Computed values

| Formula | System | Functional | Remark | Principal ⁶⁹Ga hyperfine value (smallest in size) [MHz] | Principal ⁶⁹Ga hyperfine value (middle in size) [MHz] | Principal ⁶⁹Ga hyperfine value (largest in size) [MHz] |
|---|---|---|---|---|---|---|
| wurtzite gallium(III) nitride | (In_Ga–Fe_Ga) defect complex, charge +1, spin 2, about Cs symmetry, nucleus: Ga with 4 N at 1.93 to 1.99 Å, 3.24 Å from the atom with the most spin, mean of 2 alike | HSE | the isotropic part lacks core polarization | 11.7 | 12.4 | 14.8 |